Calculated properties

## α-BaZn2As2 (Pnma), Fe-on-Zn substitution (Fe_Zn), 4c position, (x, y, z) = (0.1, 0.25, 0.05)
r2SCAN with HSE06 band edges results
remark: further charges may be stable
ZPL (h⁺ capture at q = -1): 0.58 eV
reorganization energy for hole capture by the q = -1 defect: 0.16 eV
⟨ħω⟩ (h⁺ capture, initial q = -1): 18 meV
S (Huang–Rhys, lower bound) for h⁺ capture at q = -1: 8.9
classical hole capture barrier from the configuration coordinate diagram (initial charge -1): 0.29 eV
photoluminescence peak energy for radiative recombination of a valence-band hole with the defect in charge state -1: 0.42 eV

## HgCd3Se4 (P-43m), (110) surface, ending in HgCdSe2 over Cd2Se2, from the bulk band edges
r2SCAN+rVV10 results
VBM depth below vacuum: 5.9 eV

## alpha-quartz SiO2, complex formed by a Ga-on-Si substitution and an As-on-Si substitution (Ga_Si–As_Si)
PBE0 results
(+/0) donor level above the valence band: 0.88 eV
(0/2-) transition level above the valence band: 5.89 eV

## 3C-SiC, diffusion of interstitial B, q=+1
CCSD(T) embedded in RPA+ results
remark: The lowest form's or the saddle's largest moves, in the smaller cell and then in HSE06, add up to over 0.8 Å, so HSE06's value is less sure; this method missed its lab check
migration energy barrier for 3D percolation: 1.13 eV

## WFe2 Laves phase(10-10) slab, top layer half a plane of Fe, then 2 Fe and W2Fe
r2SCAN results
change in distance of the outermost Fe atoms from the slab midplane on relaxation: -0.15 Å

## Na2PtH6 (Fm-3m), Mg on Na's site
HSE06 results
(+/0) donor level above the valence band: 4.48 eV
(+/0) donor level below the conduction band: 0.13 eV

## α-ZnSO4, O self-interstitial (O_i)
DD-RSH-CAM results
remark: By its imaginary polar vibration the perfect crystal would distort at 0 K, and these numbers are for the undistorted form
(2+/+) double donor level above the valence band: 2.50 eV
(2+/+) double donor level below the conduction band: 6.39 eV
(+/0) donor level above the valence band: 2.66 eV
(+/0) donor level below the conduction band: 6.23 eV
(0/2-) transition level above the valence band: 5.41 eV
(0/2-) transition level below the conduction band: 3.49 eV

## BaSrZn2O2Se2 (P3m1), Li-on-Sr substitution (Li_Sr), under the most favorable growth conditions for the defect
r2SCAN with HSE06 band edges results
remark: further charges may be stable
E_form (EF at midgap): 1.25 eV